First-principles data

Ni₄Al₃Ge (nickel aluminum germanide) (Im-3m, #229) / HSE06 / electronic density of states near the Fermi level (within about 0.4 eV) 0.268 states/eV per atom / Voigt–Reuss–Hill shear modulus 73.55 GPa / Hill-averaged Young's modulus 193.6 GPa / highest Gamma-point phonon wavenumber of the calculated cell 346.1 1/cm / enthalpy of mixing ΔH_mix from the Pm-3m end members NiAl and NiGe -34.65 meV per atom / Poisson's ratio from the Hill-averaged bulk and shear moduli 0.316
intermetallic SrCu₂Al₉ (P6/mmm, #191) / rMS-RPBEl / electronic density of states near the Fermi level (within about 0.4 eV) 0.408 states/eV per atom
intermetallic Mg₃Hf₃NiPd₅ (Cmm2, #35), under an applied pressure of 8 GPa / TPSS / electronic density of states near the Fermi level (within about 0.4 eV) 0.619 states/eV per atom
intermetallic HfZr₂Ru₃ (P4/mmm, #123) / MS0 / electronic density of states near the Fermi level (within about 0.4 eV) 0.275 states/eV per atom
Ta4GeSi7 (P4mm) / HSE12s+SOC / electronic density of states near the Fermi level (within about 0.4 eV) 0.229 states/eV per atom
intermetallic Nb₃Ru₆MnFe₂ (Immm, #71) / HSE06 (remark: doubtful: the average over energy may be far from the value at the Fermi level itself, and can even change the other way) / electronic density of states near the Fermi level (within about 0.4 eV) 0.265 states/eV per atom
Ti₅MoAl₂C₄ (titanium molybdenum aluminum carbide) (P3m1, #156) / LDA / electronic density of states near the Fermi level (within about 0.4 eV) 0.343 states/eV per atom
Al₃Rh₃NiPd₂Zn₃ (Imm2, #44) / r²SCAN / electronic density of states near the Fermi level (within about 0.4 eV) 0.375 states/eV per atom / highest Gamma-point phonon wavenumber of the calculated cell 312.1 1/cm
Nb₃AlC₂ (niobium aluminum carbide) (P6₃/mmc, #194) / PBEsol / electronic density of states near the Fermi level (within about 0.4 eV) 0.282 states/eV per atom
Co2Al2PbSi (Imma) / LDA / electronic density of states near the Fermi level (within about 0.4 eV) 0.546 states/eV per atom / spin polarization P close to the Fermi level 0.57 % / largest on-site spin moment 0.354 μB
TaNb₂As₅ (tantalum niobium arsenide) (Cmc2₁, #36) / r²SCAN / electronic density of states near the Fermi level (within about 0.4 eV) 0.526 states/eV per atom
1T-niobium disulfide / BEEF-vdW / electronic density of states near the Fermi level (within about 0.4 eV) 0.536 states/eV per atom
intermetallic Ir₃RhCu (Cm, #8) / r²SCAN / electronic density of states near the Fermi level (within about 0.4 eV) 0.938 states/eV per atom / highest Gamma-point phonon wavenumber of the calculated cell 219.4 1/cm
LaNiO2 (P4/mmm) / r²SCAN / electronic density of states near the Fermi level (within about 0.4 eV) 0.132 states/eV per atom / spin polarization P close to the Fermi level 46.61 % / largest on-site spin moment 0.926 μB
La₂Y₂GePTe₂ (P2/m, #10) / PBEsol / electronic density of states near the Fermi level (within about 0.4 eV) 0.308 states/eV per atom / highest Gamma-point phonon wavenumber of the calculated cell 264.6 1/cm / enthalpy of mixing ΔH_mix from the P2/m end members La₄GePTe₂ and Y₄GePTe₂ 24.86 meV per atom
intermetallic TaVPt₂ (P4/mmm, #123) / HISS / electronic density of states near the Fermi level (within about 0.4 eV) 0.331 states/eV per atom / highest Gamma-point phonon wavenumber of the calculated cell 263.2 1/cm / enthalpy of mixing ΔH_mix from the P4/mmm end members VPt and TaPt -76.31 meV per atom
Hf3TiTa4Ge4 (I4mm) / LDA / electronic density of states near the Fermi level (within about 0.4 eV) 0.454 states/eV per atom
Hf2Si (I4/mcm) / HSE06 (remark: doubtful) / electronic density of states near the Fermi level (within about 0.4 eV) 0.260 states/eV per atom
Zr₃CuAu₂Ga₃Sn₃ (P-1, #2), (010) biaxial strain, ε∥ = -3%, ε⊥ = 0 / r²SCAN / electronic density of states near the Fermi level (within about 0.4 eV) 0.358 states/eV per atom / E_strained − E_unstrained 29.78 meV per atom / average of the two in-plane principal stresses (tension taken as positive) -9.245 GPa
FeMn3Al2 (P4/mmm) / PBEsol / electronic density of states near the Fermi level (within about 0.4 eV) 1.084 states/eV per atom / highest Gamma-point phonon wavenumber of the calculated cell 373.3 1/cm / largest on-site spin moment 2.076 μB
intermetallic MoPt₃ (P6₃/mmc, #194) / r²SCAN / electronic density of states near the Fermi level (within about 0.4 eV) 0.734 states/eV per atom
intermetallic TaWNi (Ima2, #46) / HSE06 / electronic density of states near the Fermi level (within about 0.4 eV) 0.500 states/eV per atom / highest Gamma-point phonon wavenumber of the calculated cell 370.4 1/cm / enthalpy of mixing ΔH_mix from the I4/mcm end members W₂Ni and Ta₂Ni -29.28 meV per atom
Sr₄NiPtCu₂P₄ (Imm2, #44), -1% (001) biaxial strain / PBEsol / electronic density of states near the Fermi level (within about 0.4 eV) 0.336 states/eV per atom / E_strained − E_unstrained 2.010 meV per atom / average of the two in-plane principal stresses (tension taken as positive) -1.521 GPa
intermetallic TaNb₂Mo₂Rh (I4mm, #107) / BEEF-vdW / electronic density of states near the Fermi level (within about 0.4 eV) 0.731 states/eV per atom / enthalpy of mixing ΔH_mix from the P4/mmm end members Ta₃Mo₂Rh and Nb₃Mo₂Rh 0.379 meV per atom
Ti₄ZnCoN₂ (titanium zinc cobalt nitride) (Amm2, #38) / r²SCAN / electronic density of states near the Fermi level (within about 0.4 eV) 0.590 states/eV per atom / highest Gamma-point phonon wavenumber of the calculated cell 612.4 1/cm
intermetallic Fe₄PdPt₃ (C222, #21) / r²SCAN / electronic density of states near the Fermi level (within about 0.4 eV) 0.701 states/eV per atom / spin polarization P close to the Fermi level -63.04 % / highest Gamma-point phonon wavenumber of the calculated cell 226.0 1/cm / largest on-site spin moment 3.278 μB / enthalpy of mixing ΔH_mix from the I41/amd end members FePt and FePd -10.38 meV per atom
titanium nitride / LDA / electronic density of states near the Fermi level (within about 0.4 eV) 0.393 states/eV per atom
ScV₃B₈ (scandium vanadium boride) (P6/mmm, #191) / TM / electronic density of states near the Fermi level (within about 0.4 eV) 0.301 states/eV per atom
ordered PtS₀.₇₅Se₁.₂₅ (P3m1, #156), +2% (0001) biaxial strain / rev-vdW-DF2 / electronic density of states near the Fermi level (within about 0.4 eV) 0.259 states/eV per atom
CoRuPd2Si2 (P-4m2) / r²SCAN / electronic density of states near the Fermi level (within about 0.4 eV) 0.554 states/eV per atom / spin polarization P close to the Fermi level -50.89 % / largest on-site spin moment 1.617 μB
ordered Ta₀.₅Nb₀.₅N (P-6, #174), keeping the TaWN₂ lattice / HSE06 / electronic density of states near the Fermi level (within about 0.4 eV) 0.106 states/eV per atom
VTaNbC₃ (vanadium tantalum niobium carbide) (P-3m1, #164) / LDA / electronic density of states near the Fermi level (within about 0.4 eV) 0.403 states/eV per atom